Simulation summary

Task: estimate the DD-PBE0 on HSE06 geometries result for Fe on Si's site in diamond cubic Si (space group Fd-3m) (charge +1, spin 3/2, about Cs symmetry, nucleus: Si with 3 Si at 2.35 Å and 1 Fe at 2.43 Å, 2.43 Å from the atom with the most spin) (remark: not fully relaxed; may be spin-contaminated; not a gapped ground state in this method; sensitive to the k-mesh; rough, as it's sensitive to the k-mesh; the isotropic part lacks core polarization).
Answer: isotropic part of the ²⁹Si hyperfine tensor 31.5 MHz and anisotropic HF interaction constant b for ²⁹Si (defined by A∥ = a + 2b) 6.54 MHz

Task: estimate the harmonic transition-state theory on RPBE//rev-vdW-DF2 result for the splitting of adsorbed cyclo[CH(SiCl)CHCHCHCH] into surface-bound cyclopentadienyl and SiCl on the silicon-terminated (210) face of TiSi (lattice constants b < c < a) (remark: the saddle has no imaginary mode on a rigid slab).
Answer: log10 of the forward rate constant in s⁻¹ at 200 °C 5.5, log10 of the forward rate constant in s⁻¹ at 300 °C 6.6, log10 of the forward rate constant in s⁻¹ at 400 °C 7.4 and log10 of the reverse rate constant in s⁻¹ at 300 °C, per site at unit coverages 5.6

Task: estimate the ωB97M-V/C-PCM//B3LYP-D4 result for F⁻-induced Ge-Ge bond breaking in GeH2(OH)-GeH3 (a germanium cluster model) in water (3 further explicit waters, etchant at 1 mol/L, associative path) (remark: this method missed its lab check).
Answer: ΔGRC relative to isolated reactants (T = 25 °C) 33.0 kJ/mol, Gibbs free energy of the first intermediate (adduct) relative to the separated reactants at 25 °C 38.3 kJ/mol, Gibbs energy change from the separated reactants to transition state 2 (Ge–Ge bond scission) at 25 °C 102.2 kJ/mol, relative Gibbs energy ΔG of INT2 (bond cleaved, incoming group bound to the central atom, 25 °C, separated reactants as zero) 100.0 kJ/mol, Gibbs free energy of intermediate 3 (bond cleaved, new group on the central atom) relative to the separated reactants at 25 °C 94.8 kJ/mol and ΔG‡ of TS4 (H transfer) measured from the separated reactants at 25 °C 106.1 kJ/mol

Task: estimate the ωB97M-V//ωB97X-D3(BJ) result for the gas-phase dissociation Mo(O)Me⁻ → MoMe⁻ + O (remark: not checked against measurements; a ground state's spin is unsure).
Answer: energy change on dissociation at 0 K 6.48 eV

Task: estimate the transition-state theory on rev-vdW-DF2//r2SCAN+rVV10 result for the reaction Ta(NMe2)5 → Ta(NMe2)4* + NMe2* (Ta(NMe2)5 = pentakis(dimethylamido)tantalum) at a full inhibitor layer of acetic acid (bound by AcOH → C2H3O2* + ½ H2; 7.6 per nm²) on clean Ru(0001) (1.57 nm² cell, gas at 10 Pa) (remark: not checked against measurements; a surface atom is drawn up, over an unknown barrier; from a constrained structure, not a true saddle; its electronic state is in doubt; the top may be a constrained point on the way into the layer; with estimated vibrations).
Answer: lg(k/s⁻¹) for the reaction starting from the adsorbed state, 250 °C -45.1

Q: What does scalar-relativistic Hartree-Fock give for a pair of neutral Pt and Pb atoms in vacuum (lowest electronic state found, classical scattering by the repulsive part of the potential, by centre-of-mass energy) (remark: not checked against measurements)?
A: The diffusion cross-section Q⁽¹⁾ at E = 100 eV is 6.21 Å², the diffusion cross-section Q⁽¹⁾ at E = 300 eV is 4.12 Å², the diffusion cross-section Q⁽¹⁾ at E = 1000 eV is 2.42 Å² and the diffusion cross-section Q⁽¹⁾ at E = 3000 eV is 1.39 Å².

Q: What does r2SCAN+rVV10 give for single Ru atom on S-deficient freestanding monolayer 1T-TiS2, with a closest pair of S atoms removed from the top and bottom surfaces (remark: this method missed its lab check; includes a lasting relaxation of the sheet; the empty opening is metastable)?
A: The Eb at the lowest-energy site, relative to the free atom (positive = bound) is 5.17 eV, the transition-state energy relative to the isolated atom, for passage through the sheet is -4.32 eV, the energy at the most stable site relative to bulk Ru is 1.50 eV, the ETS for penetration vs. bulk Ru is 2.35 eV, the energy of the most strongly bound site measured from the adatom state on the pristine sheet is -0.22 eV and the energy of the penetration transition state referenced to the adatom on the pristine sheet is 0.63 eV.

Task: estimate the r2SCAN + Boltzmann transport with electron-phonon scattering result for bcc Mo.
Answer: phonon-limited electrical resistivity at 295 K 5.30 uOhm cm and λ_mfp at 295 K, from ρλ/ρe-ph 11.8 nm

Task: estimate the r2SCAN+rVV10 result for one triplet O2 molecule in amorphous carbon-doped silicon oxide (SiCOH) with a methyl/Si molar ratio of unity (represented by Si22C22O33H66) (at one cell's lowest site, centred 2.17 Å from the nearest atom of the undisturbed glass, closest contact O to H 2.57 Å, at rest) (remark: the glass is a bond-switching model; the search can miss sites where the gas takes an electron or reacts).
Answer: highest harmonic frequency of the guest (host atoms fixed) 1630 1/cm, 2nd highest harmonic vibrational wavenumber of the guest in the rigid glass 90 1/cm, 3rd highest guest harmonic frequency in the frozen-host approximation 90 1/cm, ω_harm of the guest (4th highest mode, fixed host) 80 1/cm, ω_harm of the guest (5th highest mode, fixed host) 50 1/cm and ω_harm of the guest (6th highest mode, fixed host) 40 1/cm

Task: estimate the r2SCAN result for B on Ge's site next to interstitial F in diamond-cubic Ge (space group Fd-3m) (in its lowest form at each charge).
Answer: relaxation volume in charge state 0 -2.3 Å³, rate of change of formation energy with (001) in-plane biaxial tensile strain at charge 0 13 meV/%, rate of change of the formation energy with uniaxial-stress tensile strain along [110], q = 0, lowest value over orientations -38 meV/% and dE_f/dε for uniaxial stress ∥ [110] (ε > 0 in tension, q = 0, max. over orientations) 51 meV/%

Q: What does rev-vdW-DF2 give for adsorbed Al(CH3)2 on Al-terminated Al3Ti(110) (remark: some starts fell apart, so it may be short-lived)?
A: The d(Al_ads–Ti_surf), shortest is 2.88 Å, the nearest-neighbour distance from adsorbate Al to surface Al is 3.02 Å, the adsorbate Al–C bond length is 2.00 Å and the adsorbate C–H bond length is 1.10 Å.

Task: estimate the r2SCAN+rVV10 result for the etch step (*N)2(*NH)SiCl + H2O(g) → (*N)2(*NH)Si(OH) + HCl(g) (H2O replacing Cl) on β-Si3N4(0001) with a mixed termination of 6.0 NH and 6.0 Cl per nm² (1.50 nm² cell).
Answer: zero-point contribution to the activation barrier measured from the adsorbed reactant 0.05 eV, change in zero-point energy from the separated reactants to the transition state 0.09 eV, ΔZPE_ads (before reaction) 0.04 eV and ZPE correction to the reaction energy (separated reactants → separated products) -0.04 eV

Task: estimate the ωB97M(2)//PBE0-D3(BJ) result for the gas-phase reaction V(NiPr2)4 → V(NiPr2)3 + NiPr2 (remark: not checked against measurements).
Answer: bond dissociation enthalpy at 298 K 236.8 kJ/mol

Q: What does DD-PBE0 give for N_O in amorphous In-Ga oxide (In:Ga = 2:1) (at an O site originally bonded to Ga at 1.81 Å, In at 2.14 Å, In at 2.28 Å) (remark: a learned potential made the glass; not checked against measurements, and a related check on crystals missed; one site in one model)?
A: The (+1/-1) thermodynamic transition level below the conduction band edge is 0.99 eV and the (+1/-1) thermodynamic transition level above the valence band edge is 2.43 eV.

Q: What does DD-PBE0 give for amorphous In-Zn-O (In:Zn = 5:1) containing one interstitial O2 molecule (at a site beside a void where it rests at charge 0 as a triplet O2 molecule, with O bonded to no metal, and O bonded to no metal) (remark: a learned potential made the glass; not checked against measurements, and a related check on crystals missed; one site in one model)?
A: The (0/-1) thermodynamic transition level below the conduction band edge is 0.31 eV.

Q: What does r2SCAN+rVV10 give for the reaction O-[C4H12NSi]* + Hf(OtBu)4 → O-Hf(OtBu)3* + [C4H12NSi]OtBu (Hf(OtBu)4 = tetrakis(tert-butoxo)hafnium) at a full inhibitor layer of bis(dimethylamino)dimethylsilane (bound by SiMe2(NMe2)2 + H* → SiC4H12N* + C2H7N; 1.7 per nm²) on a-HfO2 with an OH site density of 6.7 sites/nm² (1.19 nm² cell) (remark: not checked against measurements; from a constrained structure, not a true saddle; one patch of a glass that a learned potential made)?
A: The transition-state energy relative to the separated reactants is 1.24 eV.

Q: What does r2SCAN+rVV10//rev-vdW-DF2 give for solid Ga(CH2tBu)2(acac) (CH2tBu has SMILES CC(C)(C)[CH2-]) (molecular crystal, space group P-1, 2 formula units per primitive cell, hypothetical packing copied from the In analogue) (remark: the same calculation in rev-vdW-DF2 missed its lab check on differences between like compounds)?
A: The vibrationless sublimation energy Δ_subE at 0 K is 112.4 kJ/mol and the latent heat of sublimation at 298 K, estimated by subtracting 2RT from the static energy is 107.4 kJ/mol.

Q: What does r2SCAN+rVV10 give for the reaction Si-O + NH3 → Si-NH2 + H-O of one molecule with one Si-O bond in normal-density SiO2 continuous random network generated by bond switching (at one 1.61 Å bond picked as typical, with the attacked Si bonded to 4 O, and the leaving O to 2 Si at an angle of 132° to the bond) (remark: this method missed its lab check on reaction energies; the glass is a bond-switching model; the attacked bond doesn't fully break)?
A: The energy of the product minus that of the free molecule plus the empty glass is 1.33 eV.

Task: estimate the HSE06 result for a C_{i}-O_{i} pair in 4H-SiC (space group P6_3mc) (4H polytype, charge +1, spin 1/2, about Cs symmetry, nucleus: Si with 3 C at 1.72 to 1.79 Å and 1 O at 1.74 Å, 1.72 Å from the atom with the most spin) (remark: the isotropic part lacks core polarization).
Answer: isotropic part of the ²⁹Si hyperfine tensor 35.1 MHz and anisotropic HF interaction constant b for ²⁹Si (defined by A∥ = a + 2b) 1.10 MHz

Q: What does RPBE on r2SCAN geometries give for V solute atom at an Ir lattice site, coherent TB on (111), in cubic Ir (space group Fm-3m) (remark: not checked against measurements; the reference site may not be converged)?
A: The ΔE_seg (site adjacent to the fault plane, nearest position, negative = segregation favored) is -0.114 eV and the minimum segregation energy among sites near the fault, negative if attractive is -0.117 eV.

Task: estimate the r2SCAN+rVV10 result for the reaction Si(nPr)(OMe)3 → Si(nPr)(OMe)2* + OMe* (Si(nPr)(OMe)3 = trimethoxy(propyl)silane) on hydroxylated ZrO2(-111) in the monoclinic phase, with 4.5 bridging OH/nm² (1.33 nm² cell) (remark: this method missed its lab check on barriers; includes a rearrangement of the surface).
Answer: activation energy from the adsorbed state 0.62 eV

Task: estimate the PBEsol result for CrB-type YSi (space group Cmcm) (remark: not checked against measurements).
Answer: EPC constant λ 0.246, λtr (∥ a) 0.272, λtr (∥ b) 0.258, transport electron-phonon coupling strength λtr for current along c 0.306 and logarithmically averaged phonon energy ħω_log 22.3 meV

Q: What does r2SCAN+rVV10 give for Ti_4 cluster on the clean TiC(100) surface (remark: this method missed its lab check; reactions weren't searched for, so a lower one may exist)?
A: The ΔE (surface-bond-breaking vs lowest-energy intact configuration) is -0.40 eV.

Q: What does r2SCAN give for an In atom (with a share of the trapped electrons; neighbours O at 2.22, 2.23 and 2.45 Å; nearest metal Ga at 2.95 Å; 2.9 Å from the defect) at interstitial H (charge -1; as a hydroxyl; nearest metals Ga at 2.3 Å, In at 2.5 Å, Ga at 2.6 Å, In at 2.8 Å and Ga at 2.9 Å) in amorphous In-Ga-Zn oxide (In:Ga:Zn = 1:2:1) (remark: such values missed their lab check, which had only other elements; a learned potential made the glass; it may ionize in a larger cell; metals trap two of the electrons, and in HSE06 such forms are almost never as stable as charge +1; includes a lasting rearrangement of the glass)?
A: The ¹¹⁵In nuclear quadrupole coupling constant (C_Q) is 249 MHz and the quadrupolar asymmetry is 0.48.